DFT results

With rev-vdW-DF2, we obtain for subsurface interstitial F under the Al-terminated RuAl(100) surface (the most weakly bound atom of an adsorbed layer of 5.6 F atoms/nm² (4 per cell), with the others left on the surface, most stable site 2.15 to 4.3 Å deep) a lowest of the three vibrational frequencies of F (host atoms fixed) of 268 cm-1, a F vib. freq. (fixed host, 2nd highest of 3 modes) of 329 cm-1 and a highest of the three F normal-mode frequencies in a rigid host of 406 cm-1. Calculations on an interstitial fluorine impurity just beneath the (0001) face of titanium (energetically most favourable site up to 2.15 Å into the slab, at 1.9 F atoms per square nanometre) with rev-vdW-DF2 (remark: magnetic, but relaxed without spin) yield a lowest of the three vibrational frequencies of F (host atoms fixed) of 301 cm-1, a F vib. freq. (fixed host, 2nd highest of 3 modes) of 327 cm-1 and a highest of the three F normal-mode frequencies in a rigid host of 329 cm-1. Calculations on F* on Ru(10-10) (least tightly bound of 7 adsorbed F per cell (10.1 per nm²), on its energetically most favorable site, with the others kept on the surface) with rev-vdW-DF2 yield a lowest of the three vibrational frequencies of F (host atoms fixed) of 146 cm-1, a F vib. freq. (fixed host, 2nd highest of 3 modes) of 214 cm-1 and a highest of the three F normal-mode frequencies in a rigid host of 405 cm-1. Calculations on subsurface F_i beneath Al/Ir-terminated IrAl(110) (least tightly bound of 3 adsorbed F per cell (5.9 per nm²), incorporated at its most favorable site up to 2.15 Å into the slab, with the others kept on the surface) with rev-vdW-DF2 (remark: a whole plane shifted sideways, so it may depend on the slab's size) yield a lowest of the three vibrational frequencies of F (host atoms fixed) of 317 cm-1, a F vib. freq. (fixed host, 2nd highest of 3 modes) of 350 cm-1 and a highest of the three F normal-mode frequencies in a rigid host of 392 cm-1. Calculations on interstitial fluorine beneath the stepped Rh(211) surface (F areal density 1.4 nm⁻², energetically preferred site between 2.15 and 4.3 Å deep) with rev-vdW-DF2 (remark: metastable, as a structure with a displaced host atom lies lower) yield a lowest of the three vibrational frequencies of F (host atoms fixed) of 385 cm-1, a F vib. freq. (fixed host, 2nd highest of 3 modes) of 416 cm-1 and a highest of the three F normal-mode frequencies in a rigid host of 496 cm-1. With rev-vdW-DF2, we obtain for the saddle point for F migration into the Co/Si-terminated (110) surface of CoSi2 (most weakly bound F adatom at a coverage of 4.9 atoms/nm² (4 per cell), the rest remaining adsorbed, between its most stable surface site and its most stable subsurface site within 2.15 Å of the surface) a lower of the two F vibrational frequencies perpendicular to the path (host atoms fixed) of 135 cm-1 and an upper transverse-mode frequency of fluorine in the rigid-lattice approximation of 328 cm-1. With rev-vdW-DF2, we obtain for interstitial fluorine just below the aluminum-terminated (110) surface of Al3Ti (energetically most favourable site up to 2.15 Å into the slab, at 1.4 F atoms per square nanometre) a lowest of the three vibrational frequencies of F (host atoms fixed) of 152 cm-1, a F vib. freq. (fixed host, 2nd highest of 3 modes) of 163 cm-1 and a highest of the three F normal-mode frequencies in a rigid host of 373 cm-1.